compound	system	functional	remark	¹H a_iso [MHz]	principal value of A(¹H) with the smallest magnitude [MHz]	principal value of A(¹H) with the second-largest magnitude [MHz]	strongest principal hyperfine coupling to the hydrogen-1 nucleus [MHz]
amorphous InGaZnO4	H atom (neighbours Zn at 1.80 Å (which has 4 O); nearest O at 2.31 and 2.42 Å) with the most spin in its sphere at interstitial H (charge 0; as H on metal; nearest metals Zn at 1.8 Å, Ga at 2.5 Å, Ga at 2.6 Å, Ga at 2.8 Å and Zn at 2.9 Å)	HSE06 on r²SCAN geometries	a learned potential made the glass; the structure isn't a minimum in HSE06; this form is never the stable one in HSE06	1120	1118	1120	1123